[HSE06] TaRh5 in Cmmm, -0.5% biaxial strain in the (010) plane: calculated band gap = 0.00 eV
[PBEsol0] CdSeTeZn in R3m, No. 160: volume = 27.8 Å³/atom
[PET-OMat-S (machine-learned potential)] Au₅Cu in C2/m, No. 12: volume = 17.0 Å³/atom
[r2SCAN] Cr₄Ta₅ in I4/mmm, No. 139, -2% isotropic strain within the (110) plane: lattice constant a = 9.386 Å, lattice constant c = 3.032 Å, density = 13.85 g/cm³, mean distance to the nearest neighbour = 2.570 Å, shortest distance from Cr to its first shell of neighbours = 2.519 Å, longest distance from Cr to its first shell of neighbours = 3.223 Å
[MACE-MPA-0 (machine-learned potential)] HgLi₂Se₃SiTe in P1, No. 1, P1-type order, 50% pairs of dissimilar atoms: transverse speed of sound in a polycrystal = 1.593 km/s, elastic Debye temperature = 177.5 K
[PBEsol] Al₂As₃Na₂ in P2₁/c, No. 14 (remark: without LO-TO splitting): highest zone-center phonon frequency = 373 cm-1
[HSEsol+SOC] Mo₂Nb₄Ta₃ in P-3m1, No. 164, at 8 GPa (remark: doubtful): density of states within about 0.2 eV of the Fermi level = 0.786 states/eV per atom
[HSE06] R-Nb2O5 in C2/m: calculated smallest direct gap = 4.507 eV, hole mass (harmonic mean over directions) = 1.875 m_e; vs observed: Nb2O5 (orthorhombic, Pbam): band gap 3.5 eV